crystal & space group & case & functional & result \\
\hline
wurtzite AlN & - & $\mathrm{Ca_{Al}}$–$\mathrm{Si_{Al}}$ complex, defect charge of 0 & r²SCAN & N Bader charge (one atom, 1.2 Å from the defect center) -2.31 e; N Bader charge (one atom, 2.3 Å from the defect center) -2.38 e; N Bader charge (one atom, 2.4 Å from the defect center) -2.38 e; Al Bader charge (one atom, 2.6 Å from the defect center) 2.40 e; average Bader charge of 2 N atoms 2.7 Å from the defect center -2.31 e; N Bader charge (one atom, 3.2 Å from the defect center) -2.38 e \\
wurtzite GaN & P63mc & Be on Ga's site next to Sc on Ga's site, charge -1, atom: N with 1 Be at 1.79 Å, 2 Ga at 1.92 Å and 1 Sc at 2.04 Å, 1.8 Å from the defect & r²SCAN & N Bader charge q (ground state) -1.79 e; Δq$_{Bader}$(N) relative to the pristine bulk -0.18 e \\
monoclinic HfO$_2$ & P2$_1$/c & $\mathrm{N_{O}}$–$\mathrm{Zr_{Hf}}$ complex, charge -1, on the O site with 4 Hf at 2.14 to 2.25 Å, atom: N with 3 Hf at 2.10 to 2.16 Å, 1 Zr at 2.17 Å and 4 O at 2.58 to 2.70 Å, part of the defect & r²SCAN & N Bader charge q (ground state) -1.69 e \\